[HISS] AgAuCl4, neutral chlorine vacancy (V_Cl) (2-fold site) in a sheet, 36-atom supercell: calculated maximum bandgap in the neighbourhood of the Fermi energy = 2.528 eV, calculated HOMO-LUMO gap = 2.528 eV, net magnetic moment of the simulation cell (spin only) = 1 μB, maximum local spin moment = 0.429 μB
[DFT (r2SCAN)] Ge2Hf2NbTa(100) surface (Immm, no. 71), 7.6 Å thick: average nearest-neighbor distance = 2.733 Å, film thickness measured between the outermost atomic centers = 6.129 Å, minimum interatomic distance = 2.711 Å
[r2SCAN+D3(BJ)] S2Sb6Se4Te3 (P1, no. 1), neutral sulfur vacancy (V_S) (site 1 of 2), 30-atom cell, chemical potentials of the pure elements: formation enthalpy = 1.72 eV
[hybrid DFT (HSE06)] Ge2Pd7Sc(100) surface (I4/mmm, no. 139), 8.0 Å thick: calculated band gap = 0.00 eV
[MVS] CaCuBN (P4/nmm), Pb substituting for Ca, 1 in 8: D(E) averaged from about 0.4 eV below to about 0.4 eV above E_F = 0.251 states/eV per atom
[DFT (LDA)] CsTlBr4 (P212121), Se substituting for Br (site 1 of 4), 3.12% Se: net magnetic moment of the simulation cell (spin only) = 1 μB, maximum local spin moment = 0.781 μB
[DFT (r2SCAN)] Mo5Nb3 (Im-3m, no. 229), niobium-site zirconium (Zr_Nb), 1 out of 12: substitutional energy = 0.42 eV
[r2SCAN+D3(BJ)] SSe5Zr3 (P3m1, no. 156), neutral sulfur vacancy (V_S), 36-atom cell, chemical potentials of the pure elements: formation enthalpy = 4.36 eV
[hybrid DFT (HSE06)] RbK2PtO4 (I-4m2), (100) surface, 6.3 Å film: work function = 4.43 eV
[rev-vdW-DF2] Mg2SSe4Zn3 (R3m, no. 160), magnesium-site bismuth (Bi_Mg) (site 2 of 2), 1 out of 8 (remark: doubtful: it includes the strain energy of another functional's geometry): substitutional energy = 3.87 eV
[MEAM (force field)] Cu8Pt (I4/mmm, no. 139): elastic tensor component C44 = 75.03 GPa, Poisson's ratio ν_H in the Hill approximation = 0.352, speed of sound (longitudinal, polycrystalline) = 4.493 km/s, S-wave velocity of the polycrystalline material = 2.148 km/s, elastic Debye temperature θ_D = 312.4 K
[r2SCAN+rVV10] monoclinic Ba2BiO6Ta, bismuth-site magnesium (Mg_Bi), 1 out of 4: substitutional energy = -2.93 eV
[OFR2] MoS6Se2Ta3 (Imm2, no. 44): D(E) averaged from about 0.4 eV below to about 0.4 eV above E_F = 0.528 states/eV per atom
[SCAN+rVV10] IrNaS2(11-20) surface (P-3m1, no. 164), 5.4 Å thick (remark: doubtful: it includes the strain energy of another functional's geometry): specific surface energy = 1.38 J/m^2
[DFT (PBEsol)] wurtzite-stannite Cu2GeHgS4 (Pmn21, no. 31), germanium-site silicon (Si_Ge), 1 out of 4: substitutional energy = -0.84 eV
[DFT (PBEsol)] La2PtSi2 (C2/m, no. 12), neutral silicon vacancy (V_Si) (9-fold site), 30-atom cell, chemical potentials of the pure elements: formation enthalpy = 2.38 eV
[vdW-DF-cx] Ba2LaRh (P4/nmm), (100) surface, 6.1 Å film (remark: doubtful: it includes the strain energy of another functional's geometry): specific surface energy = 0.85 J/m^2
[vdW-DF-C09] CoPdPt2Se6 (R-3, no. 148): D(E) averaged from about 0.4 eV below to about 0.4 eV above E_F = 0.513 states/eV per atom, excess enthalpy over a mechanical mixture of R-3 CoPd3Se6 and R-3 CoPt3Se6 = -39.99 meV per atom
[r2SCAN+SOC] IrRh3(100) surface (I4/mmm, no. 139), 5.7 Å thick: work function = 5.07 eV
[WC] FeGeRuTi (F-43m, no. 216), neutral germanium vacancy (V_Ge), 32-atom supercell (remark: doubtful: the moment doesn't fit the electron count, so bands are partly filled on this k-mesh): net magnetic moment of the simulation cell (spin only) = 2.782 μB, maximum local spin moment = 0.721 μB
[DFT (PBEsol)] Co2CrFe (P4/mmm, no. 123), neutral cobalt-on-chromium antisite defect (Co_Cr), 32-atom supercell (remark: doubtful): D(E) averaged from about 0.4 eV below to about 0.4 eV above E_F = 1.124 states/eV per atom, spin polarization around the Fermi energy = -24.98 %, net magnetic moment of the simulation cell (spin only) = 16.24 μB, maximum local spin moment = 1.984 μB
[DFT (LDA)] Li2PbO3 (C2/c), (010) surface, 13.9 Å film: E_vac − E_VBM = 5.61 eV
[WC] Mn5Al8 (R3m): D(E) averaged from about 0.4 eV below to about 0.4 eV above E_F = 0.664 states/eV per atom, spin polarization around the Fermi energy = -12.27 %, maximum local spin moment = 1.006 μB
[SOGGA] TiTaWAl, (110) film, about 12 Å thick, with Cu for the outermost Al: D(E) averaged from about 0.2 eV below to about 0.2 eV above E_F = 0.742 states/eV per atom
[DFT (PBEsol)] Li2S3U (C2/m, no. 12): lattice parameter a = 6.565 Å, b = 11.35 Å, c-axis lattice parameter = 6.423 Å
[DFT (r2SCAN)] BaF6Pb (R-3m, no. 166), neutral interstitial hydrogen atom (H_i), 24-atom supercell: net magnetic moment of the simulation cell (spin only) = 1 μB, maximum local spin moment = 0.201 μB
[HISS] ClF2GeRb(010) surface (P21/m, no. 11), 15.0 Å thick: calculated minimum vertical band gap = 5.108 eV
[DFT (r2SCAN)] MgAg3 (P63/mmc), (0001) surface, 4.7 Å film: specific surface energy = 0.86 J/m^2
[PET-MAD-S 1.6 (machine-learned potential)] CN (Pnnm, no. 58): E_f = 0.32 eV/atom
[WC] AlCaCu(100) surface (Pnma, no. 62), 10.5 Å thick: work function = 3.50 eV
[DFT (PBEsol)] Cr3Ge (Pm-3n), Cd substituting for Cr, 1 in 24: substitutional energy = 3.44 eV
[hybrid DFT (HSE06)] CoGaSc2 (P4/mmm, no. 123), neutral gallium vacancy (V_Ga), 32-atom supercell: D(E) averaged from about 0.4 eV below to about 0.4 eV above E_F = 0.346 states/eV per atom, spin polarization around the Fermi energy = 22.81 %, net magnetic moment of the simulation cell (spin only) = 7.678 μB, maximum local spin moment = 1.773 μB